amorphous In-Ga-Zn-O (In:Ga:Zn = 4:1:1), In atom (bonded to 5 O; to 6 O without the defect; 2.50 Å from the defect) at an O vacancy (charge +2; the missing O was bonded to 2 In, 1 Ga and 1 Zn; nearest metals Zn at 2.2 Å, Ga at 2.3 Å, In at 2.5 Å, In at 2.5 Å and Ga at 3.2 Å) by DFT (r2SCAN) (remark: not checked against measurements; a learned potential made the glass; includes a lasting rearrangement of the glass; without the cell's charged background, about 0.2 eV higher per unit of positive charge; with the core hole its sign may differ) → ΔE$_{B}$(In 1s, initial state) with respect to the pristine-film In average 0.14 eV, initial-state indium 1s core-electron binding energy minus that of the same atom without the defect 0.01 eV
amorphous InZnO_x (In/Zn = 5/1), In atom (bonded to 6 O; 3.92 Å from the defect) at an O vacancy (charge 0; the missing O was bonded to 3 In; nearest metals In at 1.7 Å, In at 1.8 Å, In at 2.1 Å, In at 3.5 Å and In at 3.8 Å) by DFT (r2SCAN) (remark: not checked against measurements; a learned potential made the glass; it may ionize in a larger cell; with the core hole its sign may differ) → ΔE$_{B}$(In 1s, initial state) with respect to the pristine-film In average -0.19 eV, initial-state indium 1s core-electron binding energy minus that of the same atom without the defect -0.08 eV
amorphous In-Ga-Zn-O (In:Ga:Zn = 3:2:1), In atom (bonded to 6 O; 3.65 Å from the defect) (the higher in shift of 2 such) at interstitial H (charge -1; as H on metal; nearest metals Ga at 1.6 Å, Ga at 2.9 Å, In at 3.0 Å, Zn at 3.5 Å and Ga at 3.5 Å) by DFT (r2SCAN) (remark: not checked against measurements; a learned potential made the glass; usually not the lowest form at this charge; without the cell's charged background, about 0.2 eV higher per unit of positive charge; with the core hole its sign may differ) → ΔE$_{B}$(In 1s, initial state) with respect to the pristine-film In average -0.21 eV, initial-state indium 1s core-electron binding energy minus that of the same atom without the defect -0.04 eV
amorphous InGaO_x (In/Ga = 2/1), In atom (bonded to 6 O; 2.50 Å from the defect) at an O vacancy holding two H (charge +2; as one H on metal and a hydroxyl; the missing O was bonded to 4 In; nearest metals In at 2.1 Å, In at 2.2 Å, In at 2.5 Å, In at 2.6 Å and Ga at 3.6 Å) by DFT (r2SCAN) (remark: not checked against measurements; a learned potential made the glass; without the cell's charged background, about 0.2 eV higher per unit of positive charge; with the core hole its sign may differ) → ΔE$_{B}$(In 1s, initial state) with respect to the pristine-film In average 0.34 eV, initial-state indium 1s core-electron binding energy minus that of the same atom without the defect 0.37 eV